Computed values

A gain peak (mostly the C-H stretch of CH3 bonded to Al and Ru) in the infrared difference spectrum (after less before, reacting groups only, field normal to the surface, 20 cm-1 line width) of the step AlMe3 → AlMe2* + Me* on Ru(0001), with a quarter layer of O in hcp hollows (2×2) (1.0 nm² cell) was studied in r²SCAN+rVV10 (remark: such values missed their lab check in r2SCAN+rVV10; the product may have lower forms), where its ω_harm equals 2876 cm-1.
The point defect Y_Zr in baddeleyite (ZrO₂) (charge 0, spin 1/2, about C1 symmetry, nucleus: Zr with 7 O at 2.05 to 2.25 Å, 2.17 Å from the atom with the most spin) was studied in HSE06 (remark: a lower, rearranged state exists), where its e²qQ/h (⁹¹Zr) equals 17.5 MHz, its asymmetry of the EFG tensor equals 0.57, its net spin within the atom's Voronoi cell equals -0.015 electrons, its site-projected net spin of s character (PAW sphere) equals -0.003 electrons, its net p-electron spin within the atom's projector augmented-wave sphere equals -0.001 electrons and its integrated d spin density inside the atomic PAW sphere equals -0.011 electrons.
Within rev-vdW-DF2, an ordered monolayer of the alcohol C8H18O (R-OH → RO* + ½ H2, R = octyl) on bare (110) surface of NiAl (molecules packed at 3.46 per nm², 2 to a cell) (remark: this kind of calculation missed its lab check; such tilts were far too large) is found to have an average tail tilt angle from the surface normal of 50.5 °.
Within r2SCAN, the 4H polytype of SiC (P6₃mc) in which vanadium occupies 1.56% of the silicon sites (7.6×10²⁰ dopants per cm³) (periodic array of neutral dopants, site beside 4 C (quasi-cubic), at the undoped r2SCAN lattice, a competing form, site symmetry 3m) (remark: not checked against measurements) is found to have an energy relative to the preferred form with site symmetry m of 0.13 eV, an average V nearest-neighbor distance of 1.970 angstrom, a smallest interatomic separation between V and its nearest neighbors (NN) of 1.964 angstrom, a largest first-shell V–neighbor separation of 1.987 angstrom, a V offset from the regular lattice position of 0.05 angstrom and a M_tot per dopant of 1 Bohr magnetons.
Within LAK on r²SCAN geometries, an O atom (bonded to 2 Ga and 1 Zn; 2.81 Å from the defect) at interstitial H (charge -1; as a hydroxyl; nearest metals Zn at 2.3 Å, Zn at 2.4 Å, In at 2.6 Å, Ga at 2.6 Å and Ga at 2.7 Å) in amorphous InGaZnO_x (In/Ga/Zn molar ratio 2/3/1) (remark: such values missed their lab check; a learned potential made the glass; metals trap two of the electrons, and in HSE06 such forms are almost never as stable as charge +1; includes a lasting rearrangement of the glass) is found to have a ¹⁷O quadrupolar coupling constant C_Q of 4.21 MHz.
an extra F atom in amorphous Ta4N (in one cell, at the highest saddle of the easiest endless path, with nearby atoms Ta 2.15, Ta 2.17, Ta 2.23, Ta 2.30 Å away, without zero-point energy) was studied in r2SCAN (remark: not checked against measurements; a most stable site has a host atom moved to another place, and a lower one may have been missed; for H in metallic glasses such barriers are mostly above the measured ones; a learned potential made the glass), where its E_a for diffusion equals 1.81 eV.
an O vacancy near the interface of GeO₂-on-Ge(001) (structure model 2) (1.5 Å into the Ge from interface 1, total charge 0, reaction: Ge-Ge + H2 → Ge-H + H-Ge) was studied in r²SCAN + transition-state theory with a kT/h prefactor (remark: one path at one site in one model; not checked against measurements), where its log10 of the ZPE-corrected forward rate constant in s⁻¹ at 125 °C equals -18.2 and its log10 of the ZPE-corrected forward rate constant in s⁻¹ at 400 °C equals -5.3.
the reaction MoO2(acac)2* → MoO2(acac)* + acac* on Mo(110) precovered with 14.3 Zn per nm² (1.75 nm² cell, acac: acetylacetonate) was studied in optB88-vdW//rev-vdW-DF2 (remark: the same calculation in rev-vdW-DF2 missed its lab check on clean surfaces' barriers; DFT didn't follow the whole path; it binds differently on the clean surface), where its change in transition-state energy from the clean surface, with both energies relative to the gas equals 4.98 eV.
Within binary-encounter-Bethe (BEB) theory on G0W0 levels//ωB97X-D3(BJ), gaseous Al(OAc) (name: (acetato)aluminium) (remark: not checked against measurements) is found to have a Maxwellian electron-impact ionization rate coefficient at T_e = 2 eV of 5.5e-16 m³/s, a Maxwellian electron-impact ionization rate coefficient at T_e = 3 eV of 3.3e-15 m³/s, a Maxwellian electron-impact ionization rate coefficient at T_e = 5 eV of 1.7e-14 m³/s and a Maxwellian electron-impact ionization rate coefficient at T_e = 10 eV of 8e-14 m³/s.
Osmium on a titanium site at an I2-type (0001) stacking fault in hexagonal Ti [P6₃/mmc] was studied in r2SCAN (remark: this method missed its lab check; a lower structure may be missing; this method probably overstates the magnetism), where its change in fault energy per 1% of sites, estimated for a dilute random solid solution equals -12.9 mJ/m².
Within r2SCAN, Ge on Al's site next to La on Al's site in alpha-Al2O3 [R-3c] (charge -1) (remark: such values missed their lab check) is found to have an O 1s XPS binding energy shift from the pristine host (initial-state approximation, one atom 3.0 Å away from the defect center) of -0.84 eV, an O 1s XPS binding energy shift from the pristine host (initial-state approximation, one atom 3.5 Å away from the defect center) of -0.67 eV, an initial-state contribution to the O 1s XPS binding-energy shift from the pristine crystal, averaged over 2 atoms 3.6 Å from the defect centre of -0.78 eV and an O 1s XPS binding energy shift from the pristine host (initial-state approximation, one atom 4.1 Å away from the defect center) of -0.73 eV.
Within r²SCAN+rVV10, the reaction Al(CH3)3(g) → Al(CH3)2* + CH3* (dissociative adsorption; Al(CH3)2 goes to the Ga atom and CH3 to the As atom) at two top atoms that face each other across a trough (bare Ga and bare As) on clean GaAs(110) surface (slab model with a 1.35 nm² lateral cell) is found to have a product-state bond length of the newly formed Al–Ga bond of 2.45 angstrom and a product-state bond length of the newly formed C–As bond of 1.97 angstrom.